crystal & space group & method & result \\
\hline
TlTaOBr$_{4}$ & C2, no. 5 & HSE06 & calculated monolayer bandgap E$_{g}$ 2.36 eV \\
FeAs$_{2}$O & Pmc2$_{1}$, no. 26 & HSE06 & calculated monolayer bandgap E$_{g}$ 2.10 eV \\
TeSe4 & Cc & HSE06 & calculated monolayer bandgap E$_{g}$ 1.36 eV \\
GdPSe$_{3}$S & P$\bar{1}$, no. 2 & r²SCAN+rVV10 & calculated monolayer bandgap E$_{g}$ 2.06 eV; calculated smallest direct gap of the isolated layer 2.11 eV \\
KNbOBr$_{2}$Cl$_{2}$ & C2, no. 5 & HSE06 & calculated monolayer bandgap E$_{g}$ 3.08 eV \\
PuBr$_{2}$F & P6$_{3}$/mmc, no. 194 & HSE06 & calculated monolayer bandgap E$_{g}$ 3.30 eV \\
Sc$_{2}$PuCl$_{6}$ & C2/m, no. 12 & HSE06 & calculated monolayer bandgap E$_{g}$ 0.77 eV \\
CoInCl$_{6}$ & C2, no. 5 & HSE06 & calculated monolayer bandgap E$_{g}$ 3.78 eV \\
Cu$_{2}$MoSe$_{4}$ & P$\bar{4}$2m, no. 111 & r²SCAN+rVV10 & calculated monolayer bandgap E$_{g}$ 1.08 eV; calculated smallest direct gap of the isolated layer 1.48 eV \\
TlIn$_{2}$Sn$_{2}$Cl$_{7}$ & C2/m, no. 12 & HSE06 & calculated monolayer bandgap E$_{g}$ 3.42 eV \\
CoVSe3 & Ama2 & HSE06 & calculated monolayer bandgap E$_{g}$ 1.14 eV \\
ZrSe2I2 & C2/m & HSE06 & calculated monolayer bandgap E$_{g}$ 2.19 eV \\
Ba(O$_{2}$)F$_{3}$ & P$\bar{1}$, no. 2 & HSE06 & calculated monolayer bandgap E$_{g}$ 2.71 eV \\
Sn$_{2}$Sb$_{2}$Te$_{5}$ & P$\bar{3}$m1, no. 164 & HSE06 & calculated monolayer bandgap E$_{g}$ 0.71 eV \\
TlYBr$_{4}$ & C2/m, no. 12 & HSE06 & calculated monolayer bandgap E$_{g}$ 3.69 eV \\
SnS$_{2}$ & R$\bar{3}$m, no. 166 & HSE06 & calculated monolayer bandgap E$_{g}$ 2.46 eV \\